DFT results

The vacancy-sulfur pair (V_Ga–S_N) in wurtzite gallium nitride (charge -2, atom: Ga with 3 N at 1.92 to 1.94 Å and 1 S at 2.25 Å, 2.3 Å from the defect) was studied in r²SCAN, where its Ga Bader charge q (ground state) equals 1.52 e and its change in Ga Bader charge relative to the perfect crystal equals -0.09 e.
the gas-phase dissociative ionization e⁻ + SiBrI3 → SiI3⁺ + Br + 2 e⁻ was studied in r²SCAN-D4//ωB97X-D3(BJ) (remark: not checked against measurements), where its thermochemical onset at 0 K equals 10.76 eV.
A Ga atom (bonded to 5 O; 2.85 Å from the defect) at interstitial H (charge -1; as a hydroxyl; nearest metals Zn at 2.6 Å, In at 2.8 Å, Ga at 2.9 Å, Ga at 2.9 Å and In at 3.1 Å) in amorphous InGaZnO4 of low density (5.53 g/cm³) was studied in r²SCAN (remark: not checked against measurements; a learned potential made the glass; it may ionize in a larger cell; metals trap two of the electrons, and in HSE06 such forms are almost never as stable as charge +1; without the cell's charged background, about 0.2 eV higher per unit of positive charge; with the core hole its sign may differ), where its initial-state Ga 1s core-level binding energy shift relative to the Ga average in the defect-free film equals -0.54 eV and its Ga 1s BE shift (initial state only, same atom, defective minus pristine) equals 0.11 eV.
Within ωB97M-V/SMD//B3LYP-D4, Si-O scission by HF with HCl (aqueous, SiO2 modeled as the cluster Si(OSiH3)3-OH) (3 extra explicit H2O, [preassociated etchant] = 1 M, associative mechanism) (remark: this method missed its lab check) is found to have a Gibbs free energy of the fifth transition state (Si–O bond cleavage) relative to the separated reactants at 25 °C of 33.1 kJ/mol and a free energy of the product complex with respect to the isolated reactants at 25 °C of -2.0 kJ/mol.
MoO2* dissociation to MoO* + O* at the (110) surface of molybdenum was studied in rev-vdW-DF2 (remark: this method missed its lab check; the saddle has no imaginary mode on a rigid slab; an earlier saddle may be higher), where its activation barrier relative to the adsorbed reactant equals 0.17 eV.
Within PBE0-D3(BJ)/SMD//B3LYP-D4, aqueous-phase oxidation by peroxyacetic acid of the Si-Si bond in silicon modeled as a SiH(SiH3)F-SiH3 cluster (3 additional explicit water molecules, 1 M etchant, stepwise oxidation) (remark: this method missed its lab check) is found to have a ΔG_RC relative to isolated reactants (T = 25 °C) of 23.5 kJ/mol, a first transition-state Gibbs energy referenced to infinitely separated reactants (silicon–oxygen bond formation and 2 hydrogen transfers, 25 °C) of 38.2 kJ/mol, a ΔG(INT) vs. separated reactants (adduct, 25 °C) of 38.1 kJ/mol, a G_rel of TS2 (Si–O formation, Si–Si and O–O scission, 2 × H transfer, 25 °C, zero at isolated reactants) of 63.4 kJ/mol and a free energy of the product complex with respect to the isolated reactants at 25 °C of -481.8 kJ/mol.
Within harmonic transition-state theory on RPBE//rev-vdW-DF2, the reaction Ru(EtCp)2* → Ru(cyclo[C(CH2CH3)CCHCHCH])(EtCp)* + H* on Ru(10-15) (remark: the barrier may be too low, as DFT didn't follow the whole path) is found to have a log10(k_rev/s⁻¹) at 300 °C, per site at unit coverages of -8.1 and a reactive sticking coefficient at 300 °C (log10) of -6.0.
A C atom (bonded to 3 H and Al, and to Ti of the surface; one of 2 alike) of intact adsorbed AlMe2(OiPr) on bare (001) surface of C54-TiSi2 (areal coverage of 0.64 per square nanometer) was studied in r²SCAN ΔSCF on r²SCAN+rVV10 geometries (remark: not checked against measurements; the thin slab distorts; the surface is metastable, as it has a lower form; a bond of the surface opens), where its ΔE_B(C 1s) relative to C bonded to 3 H and Al in AlMe2(OiPr)(g), after adding the adsorbate-free surface's work function Φ equals -1.70 eV, its initial-state part of the C 1s shift (relative to C bonded to 3 H and Al in gaseous AlMe2(OiPr), after adding the adsorbate-free surface's work function) equals 0.89 eV and its final-state (screening) part of the C 1s shift (relative to C bonded to 3 H and Al in gaseous AlMe2(OiPr), after adding the adsorbate-free surface's work function) equals -2.59 eV.
Within HSE06-D3(BJ) on r²SCAN+rVV10 geometries, one HF molecule on free-standing pristine hexagonal bilayer SiO2 (remark: r2SCAN+rVV10 missed its lab check on the few such cases measured; partly strain, at r2SCAN+rVV10's lattice constant) is found to have a permeation transition-state energy relative to the gas phase of 0.098 eV, a penetration barrier relative to the physisorption minimum of 0.248 eV and an E(highest point of passage) − E(well inside the opening) of 0.32 eV.
Within r²SCAN, Ta (Im-3m) (in compression along [110], other stresses relaxed) is found to have a minimum Christoffel stiffness over all directions and polarizations (10% strain in compression) of 14.8 GPa.
a free-standing (-111) film of 2 cation layers cut from monoclinic (P21/c) HfO2 (bare) was studied in r²SCAN+rVV10 (remark: not checked against measurements), where its surface stress σ_s parallel to the 6.69 Å side of the cell (+ tensile, − compressive) equals 3.86 N/m, its surface stress ⊥ 6.69 Å cell edge (+ tensile, − compressive) equals 2.61 N/m and its shear surface stress along the 6.69 Å cell edge (absolute value) equals 0.05 N/m.
Within ωB97X-D3(BJ), the product-side complex on the gas-phase ligand-exchange pathway from IrCl3 + AlH3 to IrHCl2 + AlH2Cl (in the S = 1 spin state) is found to have an Al–Cl separation for the bond created by the reaction of 2.09 Å and a Mayer bond order of the new Al–Cl bond made by the reaction of 1.19.
A Zn atom (with a share of the trapped electrons; neighbours O at 1.88, 2.04 and 2.25 Å; nearest metal In at 2.86 Å; 1.59 Å from the defect) at an O vacancy (charge 0; the missing O was bonded to 2 In and 2 Zn; nearest metals Zn at 1.6 Å, In at 1.9 Å, In at 2.2 Å, Zn at 2.4 Å and In at 3.5 Å) in amorphous In-Ga-Zn oxide (In:Ga:Zn = 2:1:1) was studied in LAK on r²SCAN geometries (remark: such values missed their lab check; a learned potential made the glass; the sign means little, as η is near 1), where its ⁶⁷Zn quadrupole coupling C_Q (eQV_zz/h) equals 25.0 MHz and its electric-field-gradient (EFG) asymmetry η equals 0.89.
Within ωB97M-V/SMD//B3LYP-D4 with 12 explicit outer waters plus a DLPNO-CCSD(T) correction found without them, the anation of [SnCl5(H2O)]⁻ by Cl⁻ to [SnCl6]²⁻ in aqueous media (leaving group H2O) (remark: the same calculation in ωB97M-V/SMD missed its lab check; the method's mean absolute error on like measurements is 2.3 log units) is found to have a log₁₀ K_bind (25 °C) of -2.5.
S substituting for W in an isolated 2H-WS2 monolayer biaxially stretched by 2% was studied in dielectric-dependent range-separated hybrid r²SCAN, where its favored charge state with the Fermi energy at the gap centre equals 0.00 e, its maximum stable defect charge q_max equals 1 e and its most negative thermodynamically stable charge equals -1 e.
The reaction PH3(g) → PH2* + H* (dissociative adsorption) at two neighbouring rebonded atoms at a step's foot (bare Si and bare Si) on H-covered Si(001)-(2×1) with rebonded SB step edges, apart from the reacting sites (4.73 nm² surface cell) was studied in r²SCAN+rVV10 (remark: this method missed its lab check on barriers), where its E_a (relative to the adsorbed state) equals 0.04 eV, its apparent activation energy (TS relative to the separated reactants) equals -0.92 eV and its reverse barrier equals 1.67 eV.
Within r²SCAN, polar orthorhombic (Pca21) HfO2 with Sr on 6.25% of the cation sites and compensating vacancies on 3.12% of the O sites ((001) film at +2% biaxial strain, one quasi-random Hf30Sr2O62 cell, single domain, axis 1 the long one and 3 along the polarization as counted from fluorite) (remark: not checked against measurements) is found to have an elastic tensor component C44 of 80 GPa, an elastic tensor component C55 of 47 GPa and an elastic tensor component C66 of 83 GPa.
Within vdW-DF2, SiH2(NMe2)2 adsorbed on bare W(110) (coverage 0.88 per nm², intact) is found to have a shortest bond from adsorbate Si to surface W of 2.62 Å.
Within DD-RSH-CAM, germanium-site hydrogen in zinc-blende Ge0.5Si0.5 (remark: a charge may not be stable) is found to have a most positive thermodynamically stable charge state of 1 e and a minimum stable charge q_min of -2 e.
Within rev-vdW-DF2, the band of the N-H stretch of hydrogen-bonded NH2 bonded to two Si (the higher in wavenumber of 2 such; one mode per cell) at the reacting site before the step N-MoF5* + N2H4 → N-MoF4(NHNH2)* + HF (earlier: MoF6 binds at N-H and loses F as HF; one surface proton had also moved) on β-Si3N4(0001) with NH2 and NH coverages of 6.0 and 6.0 nm⁻² (cell area 1.5 nm²) (remark: not checked against measurements) is found to have an out-of-plane IR intensity per cell of 140 km/mol.
AlF adlayer on the Ir(111) surface (surface cell area 1.03 nm²) was studied in rev-vdW-DF2 (remark: not checked against measurements; lies above a mixture of thinner and denser layers in rev-vdW-DF2), where its coverage-averaged adsorption energy at 5.8/nm², per adsorbate, negative when stable equals -3.58 eV and its coverage-averaged adsorption energy at 9.7/nm², per adsorbate, negative when stable equals -3.49 eV.
Within r²SCAN+SOC, hexagonal LaRh3B2 (No. 191) (r2SCAN-relaxed structure) is found to have a resistivity–mean free path product for transport along a, constant-λ approximation of 22.0 ×10⁻¹⁶ Ω m², a resistivity–mean free path product for transport along c, constant-λ approximation of 5.36 ×10⁻¹⁶ Ω m² and a ρλ product (constant mean free path, from the direction-averaged conductivity) of 10.8 ×10⁻¹⁶ Ω m².
A Zn atom (neighbours O at 1.91, 1.97, 1.99 and 2.04 Å; nearest metal Zn at 3.06 Å; 2.42 Å from the defect) at interstitial H (charge +1; as a hydroxyl; nearest metals Ga at 2.3 Å, Zn at 2.4 Å, Ga at 2.7 Å, Zn at 2.9 Å and Ga at 3.6 Å) in amorphous indium gallium zinc oxide with an atomic ratio of In:Ga:Zn = 1:1:2 was studied in LAK ΔSCF on r²SCAN geometries (remark: not checked against measurements; a learned potential made the glass; without the cell's charged background, about 0.2 eV higher per unit of positive charge), where its ΔE_B(Zn 2p) with respect to the pristine-film Zn average equals -0.30 eV.
Within LAK on r²SCAN geometries, an O atom (bonded to 3 In at 2.03 to 2.11 Å) in amorphous In2O3 (defect-free, quenched sample 3) (remark: such values missed their lab check; a learned potential made the glass) is found to have a ¹⁷O NMR quadrupolar coupling parameter C_Q of 5.15 MHz.